First-principles data

| Compound | Symmetry | Functional | Result |
|---|---|---|---|
| Y₃In₃TiS₈ | R3̄m, No. 166 | r2SCAN+rVV10 | permittivity at 633 nm (ε1) 6.6; permittivity at 633 nm (ε2) 2.8 |
| C₁₁H₁₁ClN₂O₂S | P1̄, No. 2 | r2SCAN+rVV10 | elastic constant (C45) 1.6 GPa; elastic constant (C46) -1.7 GPa; elastic constant (C56) 0.0 GPa |
| Ti₃C₂ MXene | P6₃/mmc, No. 194 | DFT (r2SCAN) | wavelength (dip in reflectance) 420 nm; reflectance (dip in reflectance) 41 % |
| La₂Mg₂Rh₄B | I4/mmm, No. 139 | DFT (r2SCAN) | field gradient Vzz (La) -7.67 ×10²¹ V/m²; field gradient's asymmetry (La) 0.00; quadrupole coupling size (La) 38.2 MHz; highest NQR line (La) 8.19 MHz; field gradient Vzz (Mg) -0.40 ×10²¹ V/m²; field gradient's asymmetry (Mg) 0.00 |
| Zn3SnS2F6 | P-3m1 | r2SCAN shifted to the HSE06 gap | refractive index at 589 nm (across c) 1.88; refractive index at 589 nm (along c) 1.82 |
| Y₅ScCu₄ | P4/mmm, No. 123 | DFT (r2SCAN) | log moment slope with log volume 0.15; hydrostatic bulk modulus 65.6 GPa |
| C₂H₁₂N₆O₆S₂Zn | Fdd2, No. 43 | hybrid DFT (HSE06) | calculated band gap 6.32 eV |
| ordered BaCd₀.₅Zn₀.₅SbF | P4̄m2, No. 115 | r2SCAN+rVV10 | mean electron effective mass 0.19 electron masses |
| Zr₃Ru₂ | P4/mmm, No. 123 | DFT (r2SCAN) | wavelength (dip in reflectance) 400 nm; reflectance (dip in reflectance) 48 % |
| ZrCuIn | P6₃mc, No. 186 | DFT (r2SCAN) | volume 19.0 Å³ per atom |
| Rh2Cm5O12 | C2/m | hybrid DFT (HSE06) | calculated band gap 0.24 eV |
| TiCl₃ | C2/m, No. 12 | r2SCAN+U+rVV10 | elastic constant (C46) -0.8 GPa |